DFT results

With rev-vdW-DF2, we obtain for BBB on Rh(111) a shortest bond from adsorbate B to surface Rh of 1.96 Å and a B-B bond length within the adsorbate of 1.69 Å.